{"formula": "gallium dangling bond back-bonded to three nitrogen atoms near the interface of SiO2 with the (1-100) surface of GaN", "case": "0.7 Å into the GaN from interface 2, total charge 0, reaction: Ga• + H2O → Ga-OH + H", "xc": "LC-ωPBE", "remark": "one path at one site in one model; a doubtful saddle; no saddle lies above both ends; not checked against measurements", "energy of the transition state relative to the neutral dangling bond alone and H2O in the gas [eV]": 1.45}
{"formula": "•Si≡(Ge,O,Si) dangling bond near the interface of the HfO2/SiO2/Si0.75Ge0.25(001) stack with the Si0.75Ge0.25 strained to Si", "case": "0.6 Å into the Si0.75Ge0.25 from interface 1, the upper (001) face of Si0.75Ge0.25 against SiO2, total charge 0, reaction: Si• + H2O → Si-OH + H", "xc": "LC-ωPBE", "remark": "one path at one site in one model; the released atom ends up bonded, not free; an end point may not be fully relaxed; not checked against measurements", "energy of the transition state relative to the neutral dangling bond alone and H2O in the gas [eV]": 0.73}
{"formula": "a Ge dangling bond (backed by three O) near the interface of GeO2 on Ge(001)", "case": "3.7 Å into the amorphous GeO2 from interface 2, total charge 0, reaction: Ge• + H2O → Ge-OH + H", "xc": "HISS", "remark": "one path at one site in one model; the released atom ends up bonded, not free; not checked against measurements", "energy of the transition state relative to the neutral dangling bond alone and H2O in the gas [eV]": 1.58, "energy of the final state relative to the neutral dangling bond alone and H2O in the gas [eV]": -0.15}
{"formula": "gallium dangling bond back-bonded to three arsenic atoms near the interface of HfO2 with the (110) surface of GaAs", "case": "1.0 Å into the GaAs from interface 1, the upper (110) face of GaAs against HfO2, total charge 0, reaction: Ga• + H2O → Ga-OH + H", "xc": "DFT-HSE06", "remark": "one path at one site in one model; the released atom ends up bonded, not free; may include a change elsewhere in the stack; not checked against measurements", "energy of the transition state relative to the neutral dangling bond alone and H2O in the gas [eV]": 0.96, "energy of the final state relative to the neutral dangling bond alone and H2O in the gas [eV]": -0.27}
{"formula": "Ge dangling bond with two Ge and one O back bonds near the Ge(001)/HfO2 interface", "case": "0.4 Å into the Ge from interface 2, the lower (001) face of Ge against HfO2, total charge 0, reaction: Ge• + H2O → Ge-OH + H", "xc": "DFT-r2SCAN", "remark": "one path at one site in one model; the released atom ends up bonded, not free; may include a change elsewhere in the stack; more than one step, with one saddle converged; not checked against measurements", "energy of the transition state relative to the neutral dangling bond alone and H2O in the gas [eV]": 0.72}